Computed values

* Mn5Fe5Si6 (Amm2, No. 38): r²SCAN (remark: the crystal is unstable) energy released in the reaction with solid sulfur 1.77 eV per S atom